First-principles data

[DFT-HSE06] AgCuSb (P4/nmm): compression modulus = 83 GPa
[DFT-PBEsol] Ni3SiZn3 (R-3m): compression modulus = 157 GPa
[DFT-PBEsol] I6K2LuTl (R3): compression modulus = 13 GPa
[PET-MAD-S 1.6 (machine-learned potential)] CaHgF4 (P4/mmm), 1 + 1 superlattice: compression modulus = 93 GPa
[DFT-PBEsol] Se3SnTeZn3 (Pm): compression modulus = 44 GPa
[DFT-PBEsol] GaIn3 (Pm-3m): compression modulus = 48 GPa
[DFT-PBEsol] C2TiZr (P-3m1): compression modulus = 247 GPa
[HSE03] Br2H2O2PbSr (Cm): compression modulus = 26 GPa
[DFT-PBEsol] K2Li2SSe (P4mm): compression modulus = 28 GPa
[PET-OMat-S (machine-learned potential)] IrNi3Rh5 (P31m): compression modulus = 233 GPa
[GFN1-xTB (tight binding)] Ge4SnC3 (P3m1): compression modulus = 108 GPa
[SevenNet-l3i5 (machine-learned potential)] Ge2LuRu4Si2Y (Amm2): compression modulus = 144 GPa
[MACE-MPA-0 (machine-learned potential)] MnFe2Co (I4/mmm): compression modulus = 107 GPa
[DFT-HSE06] C4NbSi2Ta (P3m1): compression modulus = 213 GPa
[DFT-PBEsol] TiNbMoSi (P4mm): compression modulus = 193 GPa
[DFT-PBEsol] I6NaRb2Rh (P-3m1): compression modulus = 8 GPa
[DFT-HSE06] BaSrAg2Ge6 (Amm2): compression modulus = 61 GPa
[DFT-PBEsol] Na2YBiTe4 (P2/m): compression modulus = 31 GPa
[SevenNet-0 (machine-learned potential)] F3O4SbSn3 (R3): compression modulus = 8 GPa
[DFT-PBEsol] HfRe4Zr (F-43m): compression modulus = 273 GPa
[PET-OMat-S (machine-learned potential)] H2Rb2Te (C2/c): compression modulus = 11 GPa
[MACE-MPA-0+D3(BJ) (machine-learned potential)] AuO2Sc (R-3m): compression modulus = 127 GPa
[DFT (LDA)] Hf3TiS8 (R-3m): compression modulus = 51 GPa
[DFT-r2SCAN] Au2SbAsS4 (P1): compression modulus = 22 GPa
[DFT-PBEsol] Cd2S3SeSn2 (R3m): compression modulus = 69 GPa
[DFT-PBEsol] GaPdRuZr (I-4m2): compression modulus = 190 GPa
[DFT-PBEsol] LiScTe2 (P-3m1): compression modulus = 39 GPa
[DFT-PBEsol] CoZn2 (P-3m1): compression modulus = 130 GPa
[SevenNet-0 (machine-learned potential)] HfTa3Ga2N2 (P3m1) (remark: doubtful: it relaxed to a cell whose proportions differ from the given one's by over 8%): compression modulus = 190 GPa
[rev-vdW-DF2] AlGeSbSe (P3m1): compression modulus = 26 GPa
[DFT-PBEsol] Mg2NiAu3 (R-3m): compression modulus = 121 GPa
[rVV10] W4Se3S3Te2 (P1) (remark: doubtful: it relaxed to a cell whose proportions differ from the given one's by over 8%): compression modulus = 51 GPa